Relaxed structures from a DFT study of the aqueous cleavage of the Mo-N bond of MoO2(OH)-NHMoO2OH (a cluster model of the oxidised surface of a nitride of Mo) by HF with H3O⁺; 3 further explicit waters, its parts already together

They can include metastable forms and fragments. Learned potentials proposed many of the starting structures.

An intermediate (1 F, 13 H, 2 Mo, 1 N and 10 O atoms, charge +1, singlet), relaxed in B3LYP-D4 in a continuum of water:
27
pbc="F F F"
O 1.564 1.046 1.555
Mo 1.618 -0.672 1.809
O 2.459 -1.482 0.522
O 2.381 -1.011 3.304
N -0.339 -1.375 1.871
Mo -1.793 -0.949 0.229
O -1.822 0.005 -1.187
O -0.827 -2.413 -0.586
O -3.318 -1.624 0.487
F -1.938 0.584 1.425
O 0.507 0.753 -2.409
O -1.429 3.033 0.255
O 1.324 -1.637 -1.798
O 0.938 2.483 -0.486
H 0.459 -2.019 -1.417
H -0.766 -1.005 2.731
H 0.846 1.863 -1.279
H -0.287 -2.396 1.991
H 0.534 1.052 -3.333
H -0.438 0.59 -2.186
H -0.752 -3.273 -0.138
H -1.696 2.233 0.755
H -1.468 3.765 0.891
H 1.901 -1.532 -0.972
H -0.023 2.763 -0.21
H 1.271 1.915 0.289
H 1.092 -0.698 -2.115

An intermediate (1 F, 13 H, 2 Mo, 1 N and 10 O atoms, charge +1, singlet), relaxed in B3LYP-D4 in a continuum of water:
27
pbc="F F F"
O 1.352 0.013 -4.214
Mo 0.261 -0.27 -2.942
O -1.243 -0.702 -3.587
O 0.18 1.279 -1.905
N 0.877 -1.848 -1.893
Mo -0.009 -2.055 0.5
O -1.302 -1.132 -0.1
O 1.507 -1.07 0.821
O -0.486 -2.465 2.09
F 0.097 -3.819 -0.188
O -1.889 1.539 -0.256
O -0.6 0.11 3.516
O 1.785 1.453 0.286
O -0.313 1.95 1.774
H -0.654 1.476 -1.381
H 0.546 -2.731 -2.3
H -2.066 0.576 -0.203
H 1.899 -1.906 -1.824
H -1.017 1.85 1.052
H 2.646 1.899 0.308
H -2.735 1.982 -0.428
H -0.44 1.186 2.462
H -0.648 -0.79 3.136
H 1.417 1.545 -0.623
H 1.68 -0.106 0.567
H 0.569 1.818 1.299
H -1.415 0.218 4.031

An intermediate (1 F, 13 H, 2 Mo, 1 N and 10 O atoms, charge +1, singlet), relaxed in B3LYP-D4 in a continuum of water:
27
pbc="F F F"
O -2.357 2.15 -1.756
Mo -1.818 0.824 -0.504
O -3.24 -0.018 -0.118
O -1.479 1.799 0.852
N -0.607 -0.906 0.014
Mo -0.036 -1.471 2.022
O 2.613 0.768 -0.387
O -0.082 -3.137 1.735
O -1.569 -1.097 2.632
F 1.056 -1.378 3.584
O 0.679 0.7 2.046
O 0.201 1.273 -1.471
O 2.014 -1.456 1.011
O -1.806 -0.401 -2.51
H 3.296 0.666 -1.07
H -1.174 -1.706 -0.289
H 1.064 0.993 2.888
H 0.228 -0.945 -0.577
H -2.644 1.853 -2.637
H 2.206 -2.22 0.444
H -0.005 1.357 1.793
H -0.951 -0.439 -2.971
H 1.089 1.13 -1.045
H 2.299 -0.647 0.508
H 2.933 1.48 0.191
H -2.14 -1.313 -2.483
H 0.231 2.142 -1.902

An intermediate (1 F, 13 H, 2 Mo, 1 N and 10 O atoms, charge +1, singlet), relaxed in B3LYP-D4 in a continuum of water:
27
pbc="F F F"
O 2.308 0.962 2.66
Mo 0.798 1.034 1.507
O 1.368 1.839 0.113
O -0.181 2.15 2.322
N -0.913 0.068 0.573
Mo -2.118 0.818 -1.064
O -1.452 -1.187 -1.932
O -3.541 0.053 -0.566
O -2.189 2.36 -0.374
F -2.509 1.165 -2.899
O -0.072 1.186 -2.021
O 0.157 -0.66 3.025
O 1.228 -1.45 -1.868
O 1.766 -0.87 0.701
H -1.881 -1.972 -1.557
H -0.673 -0.905 0.365
H -0.109 1.754 -2.808
H -1.613 0.012 1.322
H 3.063 0.419 2.373
H 1.694 -2.207 -2.259
H 0.602 1.572 -1.416
H 1.62 -1.677 1.222
H -0.735 -0.614 3.407
H 1.487 -0.677 -2.398
H -0.476 -1.379 -1.961
H 1.606 -1.114 -0.252
H 0.764 -0.68 3.783

The products' complex (1 F, 13 H, 2 Mo, 1 N and 10 O atoms, charge +1, singlet), relaxed in B3LYP-D4 in a continuum of water:
27
pbc="F F F"
O -1.788 3.303 -0.087
Mo -0.365 2.431 -0.368
O -0.064 1.513 1.294
O 0.882 3.581 -0.405
N -0.673 2.593 -2.556
Mo 0.495 -2.529 0.293
O -0.099 -4.059 -0.138
O -1.123 -1.537 0.628
O 0.874 -1.756 -1.18
F 2.245 -3.101 0.837
O 0.056 -3.122 2.511
O 1.196 0.985 -1.222
O 1.329 -0.779 1.545
O -1.511 0.561 -0.913
H 1.061 0.009 -1.204
H -0.633 3.571 -2.859
H 0.055 2.083 -3.065
H 2.095 1.145 -0.894
H -1.674 -1.768 1.394
H 0.339 -4.017 2.764
H 0.458 -2.523 3.162
H -0.861 1.25 1.788
H -1.418 -0.217 -0.29
H -1.578 2.219 -2.856
H 0.878 0.097 1.421
H -2.46 0.688 -1.069
H 2.283 -0.622 1.468

The products' complex (1 F, 13 H, 2 Mo, 1 N and 10 O atoms, charge +1, singlet), relaxed in B3LYP-D4 in a continuum of water:
27
pbc="F F F"
O 3.653 0.047 -1.117
Mo 2.257 -0.793 -0.643
O 2.463 -2.391 -1.17
O 1.678 1.011 0.659
N 3.177 -1.227 1.319
Mo -2.016 1.623 -0.379
O -0.701 2.141 -1.328
O -0.988 0.712 1.005
O -2.532 2.997 0.463
F -3.39 1.571 -1.714
O 0.502 -1.523 0.67
O -1.787 -0.531 -1.305
O -3.68 0.396 0.704
O 0.887 -0.169 -1.81
H 4.064 -1.729 1.209
H 2.564 -1.805 1.902
H -0.192 -0.83 0.806
H 3.372 -0.366 1.837
H 0.621 0.775 -1.778
H -3.584 -0.568 0.626
H 0.052 -2.285 0.27
H 1.939 1.856 0.257
H -0.837 -0.653 -1.544
H -4.59 0.591 0.422
H 0.712 1.081 0.862
H -1.359 0.73 1.904
H -2.286 -0.659 -2.128

The reactants' complex (1 F, 13 H, 2 Mo, 1 N and 10 O atoms, charge +1, singlet), relaxed in B3LYP-D4 in a continuum of water:
27
pbc="F F F"
O 1.481 -0.852 -0.786
Mo 1.011 -1.692 0.671
O 2.282 -2.693 1.212
O -0.421 -2.633 0.421
N 0.626 -0.216 2.121
Mo -0.91 1.186 1.773
O -1.055 2.233 3.116
O -0.467 2.088 0.357
O -2.397 0.323 1.526
F 3.01 1.388 2.042
O -2.64 -1.469 -0.318
O 3.48 1.033 -0.315
O -2.295 -0.31 -2.637
O -0.086 0.883 -1.907
H -2.631 -0.718 0.368
H 3.214 1.27 1.056
H 3.297 1.825 -0.847
H 0.441 -0.683 3.023
H -1.797 -1.993 -0.126
H -2.541 -1.047 -1.235
H 1.507 0.328 2.244
H -0.308 1.42 -1.075
H 2.825 0.358 -0.608
H -3.016 0.296 -2.885
H -2.194 -0.921 -3.388
H -0.94 0.447 -2.232
H 0.524 0.145 -1.571

The reactants' complex (1 F, 13 H, 2 Mo, 1 N and 10 O atoms, charge +1, singlet), relaxed in B3LYP-D4 in a continuum of water:
27
pbc="F F F"
O 2.285 -1.033 -1.476
Mo 0.78 -0.474 -2.09
O 0.732 -0.659 -3.771
O -0.634 -1.404 -1.32
N 0.569 1.413 -1.648
Mo 0.458 2.231 0.116
O 1.92 1.984 0.981
O 0.186 3.885 -0.11
O -0.919 1.413 1.076
F -3.331 1.498 0.077
O -3.059 -0.071 -1.719
O 1.722 -1.884 2.42
O 3.102 -0.411 0.977
O -0.683 -1.349 1.281
H -0.65 -1.495 -0.304
H 0.248 2.01 -2.424
H -1.864 1.547 0.779
H -3.229 0.81 -0.692
H 2.879 -0.703 0.046
H -2.231 -0.596 -1.609
H -3.783 -0.717 -1.756
H 0.797 -1.733 2.092
H 1.726 -1.611 3.352
H 2.722 0.51 1.051
H 2.533 -1.038 1.634
H -0.809 -0.374 1.352
H -1.468 -1.751 1.686

The reactants' complex (1 F, 13 H, 2 Mo, 1 N and 10 O atoms, charge +1, singlet), relaxed in B3LYP-D4 in a continuum of water:
27
pbc="F F F"
O 0.225 -2.651 -3.007
Mo -0.18 -1.63 -1.454
O -1.288 -2.646 -0.68
O -1.066 -0.291 -2.028
N 0.44 -0.579 0.341
Mo -0.997 0.467 1.573
O -2.423 -0.18 0.941
O -0.647 -0.464 2.946
O -1.705 2.136 2.27
F -3.565 3.412 1.232
O 0.958 1.663 2.064
O 1.729 -0.511 -2.229
O 1.622 -2.887 -0.662
O -0.682 1.821 -0.278
H 1.711 1.156 2.412
H 1.16 0.097 0.069
H -2.827 2.908 1.638
H -1.077 2.708 2.744
H 2.595 -0.786 -1.883
H 1.318 2.24 1.37
H 0.823 -2.249 -3.662
H -1.248 2.611 -0.259
H 1.721 0.46 -2.198
H 1.493 -3.353 0.181
H 1.889 -3.569 -1.301
H 0.915 -1.232 0.971
H -0.895 1.349 -1.11
